{"formula": "α-Al2O3", "sg": "R-3c, rhombohedral", "case": "complex of substitutional N on the O site and substitutional C on the Al site (NO–CAl), charge -1, spin 1/2, about C1 symmetry, nucleus: Al with 6 O at 1.75 to 2.13 Å, 3.12 Å from the atom with the most spin", "xc": "DD-PBE0 on HSE06 geometries", "remark": "this charge is never the stable one; the sign means little, as η is near 1", "²⁷Al quadrupolar coupling constant [MHz]": -8.15}
{"formula": "2H-AlN", "case": "substitutional As on the Al site (AsAl), charge +1, spin 1/2, about Cs symmetry, nucleus: Al with 4 N at 1.87 to 1.91 Å, 1.91 Å from the atom with the most spin", "xc": "r2SCAN on HSE06 geometries", "remark": "this charge is never the stable one", "²⁷Al quadrupolar coupling constant [MHz]": 4.28, "atomic spin population (Voronoi partitioning) [electrons]": 0.003}